Simulation summary

crystal & space group & theory & result \\
\hline
layered perovskite Rb$_{2}$MnF$_{4}$ & - & r²SCAN+U & volume 17.8 Å^3/atom \\
UGeO4 & I41/a & r²SCAN+U & ΔE$_{f}$ -2.80 eV/atom \\
GdZnBr$_{5}$ & P4/n & DFT-r2SCAN & volume 32.2 Å^3/atom \\
AuSbF$_{8}$ & P-1 & r²SCAN+D4 & E$_{latt}$ 85.9 kJ mol⁻¹ \\
NaInSn$_{2}$Sb$_{4}$ & I-42m & DFT-r2SCAN & density ρ 4.90 g/cc; signed distance to the hull of all other phases (positive above) 110 meV per atom; density of states at the Fermi energy 0.02 per eV per atom \\
FePO4 & P6422 & r²SCAN+U & net spin moment 0.00 μB/atom \\
Li$_{2}$Cr$_{2}$O$_{7}$ & C2 & r²SCAN+rVV10 & ΔE$_{f}$ -1.98 eV/atom \\
K$_{2}$PdO$_{2}$ & Immm & DFT-HSE06 & net spin moment 0.00 μB/atom \\